Compound, Symmetry, Case, Method, Remark, Result
tetragonal Hf-Co-Cu compound Hf3Co2Cu, P4/mmm, "Cd_Cu defect, 1/4 substitution", BLYP, -, DOS within ~0.4 eV of E_F 0.959 states/eV per atom; spin polarization P close to the Fermi level -0.78 %; M_tot per cell 3.503 μB; maximum site-projected spin moment 0.776 μB
L12 Pt3In, Pm-3m, "Au_In defect, 1/8 substitution", DFT (LDA), -, DOS within ~0.4 eV of E_F 0.793 states/eV per atom
trigonal Ta2WSe4Te2, P3m1, "neutral B_i defect, 36-atom simulation cell", r2SCAN+rVV10, "doubtful: the cells may differ in a second way, such as a distortion that only some of them made, so their differences needn't come from the stated change", DOS within ~0.4 eV of E_F 0.437 states/eV per atom
trigonal InBP2, P3m1, "Ga_In defect (site 1 of 2), 1/8 substitution", HSE03, -, DOS within ~0.4 eV of E_F 0.062 states/eV per atom
orthorhombic Sr-Ga-Sn compound Sr5Ga2Sn, Fmmm, "neutral V_Sn defect, 32-atom simulation cell", r2SCAN+SOC, -, DOS within ~0.4 eV of E_F 0.819 states/eV per atom
A15 Nb3Sn, Pm-3n, "Fe_Sn defect, 1/8 substitution", DFT-PBEsol, -, DOS within ~0.4 eV of E_F 1.082 states/eV per atom; M_tot per cell 0.062 μB; spin polarization P close to the Fermi level 4.66 %
RbAgBr3, I4/m, "neutral Br vacancy (4-fold site), 30-atom cell", TM, -, DOS within ~0.4 eV of E_F 0.298 states/eV per atom
rhombohedral La8GeTe4S3, R-3m, "neutral V_La defect (next to 3 S and 3 Te), 32-atom simulation cell", DFT-r2SCAN, -, DOS within ~0.4 eV of E_F 0.434 states/eV per atom
monoclinic Pd-Cu-In compound Pd4CuIn, C2/m, "neutral V_Cu defect, 36-atom simulation cell", HISS, -, DOS within ~0.4 eV of E_F 0.256 states/eV per atom
rhombohedral CuGePSe, R3m, -, HISS, -, DOS within ~0.4 eV of E_F 0.043 states/eV per atom
trigonal TaNbMo5P7 (tantalum niobium molybdenum phosphide), P3m1, "As_P defect (site 2 of 7), 1/21 substitution", DFT-HSE06, -, DOS within ~0.4 eV of E_F 0.348 states/eV per atom
B20 NiSi, -, "Cu_Si defect, 1/16 substitution", mBEEF, -, DOS within ~0.4 eV of E_F 0.299 states/eV per atom
Ti3GaC, R-3m, "Al substituting for Ga, 1 in 7", r2SCAN+SOC, -, DOS within ~0.4 eV of E_F 0.637 states/eV per atom
tetragonal PdNiGe (palladium nickel germanide), P4/nmm, "neutral He_i defect, 24-atom simulation cell", DFT-PBEsol, -, DOS within ~0.4 eV of E_F 0.243 states/eV per atom
cubic Li-Mo-Os-Al compound LiMoOsAl, F-43m, "In_Al defect, 1/8 substitution", DFT-PBEsol, -, DOS within ~0.4 eV of E_F 0.233 states/eV per atom
monoclinic Pt-Pd-Ni compound Pt4Pd3Ni, C2/m, "neutral Pd_Ni defect, 32-atom simulation cell", DFT-r2SCAN, -, DOS within ~0.4 eV of E_F 1.246 states/eV per atom; spin polarization P close to the Fermi level -17.34 %; M_tot per cell 9.971 μB; maximum site-projected spin moment 1.201 μB